Computed values

We ran RPBE on VScC2 (R-3m, no. 166) and found that its N(E) within ~0.2 eV of EF is 0.219 states/eV per atom and its mean carrier speed at the Fermi energy is 4.044 10⁵ m/s.

We ran PBEsol on the (110) face of FeV (Pm-3m, no. 221) (16.1 Å film) and found that its N(E) within ~0.2 eV of EF is 1.189 states/eV per atom, its spin polarization around the Fermi energy is 49.54 % and its maximum local spin moment is 0.947 μ_B.

We ran PBEsol on Ru3NbTa2 (P4/mmm, no. 123) and found that its N(E) within ~0.2 eV of EF is 0.757 states/eV per atom, its GH is 80.77 GPa, its VRH Young's modulus is 218.6 GPa, its elastic stiffness coefficient c11 is 383.7 GPa, its elastic stiffness coefficient c12 is 154.3 GPa and its elastic stiffness coefficient c13 is 202.1 GPa.

We ran PBE on the (100) face of PdPtW (Imm2, no. 44) (6.9 Å film) and found that its N(E) within ~0.2 eV of EF is 0.760 states/eV per atom.

We ran LDA on the (001) face of Ti2ZrN3 (Immm, no. 71) (13.9 Å film) and found that its N(E) within ~0.2 eV of EF is 0.397 states/eV per atom.

When the (11-20) face of MoHfN2 (P-6m2, no. 187) (5.9 Å film) is calculated with PBEsol, the N(E) within ~0.2 eV of EF is 0.595 states/eV per atom.

We ran PBEsol on the (10-10) face of Mo2Nb (P-3m1, no. 164) (11.6 Å film) and found that its N(E) within ~0.2 eV of EF is 0.765 states/eV per atom.

We ran PBEsol on the (010) surface of WNbO4 (Cmmm) (14.1 Å film) and found that its N(E) within ~0.2 eV of EF is 0.491 states/eV per atom.

When the (100) face of NiCo2Fe3 (Cmmm, no. 65) (3.8 Å film) is calculated with PBE, the N(E) within ~0.2 eV of EF is 0.880 states/eV per atom, the spin polarization around the Fermi energy is -64.81 % and the maximum local spin moment is 3.001 μ_B.

When L10 NiFe (P4/mmm) is calculated with PBEsol, the N(E) within ~0.2 eV of EF is 0.642 states/eV per atom, the mean carrier speed at the Fermi energy is 4.631 10⁵ m/s, the spin polarization around the Fermi energy is -42.61 % and the maximum local spin moment is 2.646 μ_B. When Fe0.5Ni0.5 (alloy, Fm-3m) is measured, the ordered moment is 2.54 μB (single crystal, for Fe, 300 K, disordered, neutron scattering).

When the (10-10) face of 211 MAX phase Zr2CAl (11.4 Å film) is calculated with PBE, the N(E) within ~0.2 eV of EF is 0.605 states/eV per atom.

When the (110) face of Hf2CN (P4/mmm, no. 123) (6.8 Å film) is calculated with PBE, the N(E) within ~0.2 eV of EF is 0.234 states/eV per atom.